Computed values

compound & case & functional & result \\
\hline
post-reactive complex for RhF$_{6}$ + Ga(CH$_{3}$)$_{3}$ → Rh(CH$_{3}$)F$_{5}$ + Ga(CH$_{3}$)$_{2}$F (ligand exchange, gas phase) & quartet state & ωB97X-D3(BJ) & scissile Rh–F bond distance 4.03 Å; MBO(Rh–F) for the bond broken during the reaction 0.00; scissile Ga–C bond distance 4.79 Å; MBO(Ga–C) for the bond broken during the reaction 0.00; Rh-C internuclear distance for the bond formed in going from reactants to products 2.02 Å; Mayer bond order of the new Rh–C bond made by the reaction 0.95 \\
TS of the protolysis RhF$_{6}$(g) + CH$_{3}$CH$_{2}$OH(g) → Rh(CH$_{3}$CH$_{2}$O)F$_{5}$(g) + HF(g) & on the quartet potential energy surface & ωB97X-D3(BJ) & Rh-F distance (breaking bond) 2.68 Å; Mayer bond order of the scissile rhodium–fluorine bond 0.16; H-O distance (breaking bond) 1.78 Å; Mayer bond order of the scissile hydrogen–oxygen bond 0.04; incipient Rh–O bond distance 2.78 Å; MBO(Rh···O) for the bond being formed 0.13 \\
prereaction complex for gas-phase formation of Rh(NH$_{2}$)$_{3}$F$_{3}$ and HF from Rh(NH$_{2}$)$_{2}$F$_{4}$ and NH$_{3}$ by protonolysis & quartet state & ωB97X-D3(BJ) & scissile Rh–F bond distance 1.98 Å; MBO(Rh–F) for the bond broken during the reaction 0.51; scissile H–N bond distance 1.05 Å; MBO(H–N) for the bond broken during the reaction 0.88; Rh-N internuclear distance for the bond formed in going from reactants to products 3.04 Å; Mayer bond order of the new Rh–N bond made by the reaction 0.04 \\
pre-reaction adduct in the vapor-phase ligand substitution RhF$_{6}$ + SiH$_{3}$N(CH$_{3}$)$_{2}$ → Rh(N(CH$_{3}$)$_{2}$)F$_{5}$ + SiH$_{3}$F & quartet state & ωB97X-D3(BJ) & scissile Rh–F bond distance 1.94 Å; MBO(Rh–F) for the bond broken during the reaction 0.52; scissile Si–N bond distance 1.83 Å; MBO(Si–N) for the bond broken during the reaction 0.79; Rh-N internuclear distance for the bond formed in going from reactants to products 3.61 Å; Mayer bond order of the new Rh–N bond made by the reaction 0.00 \\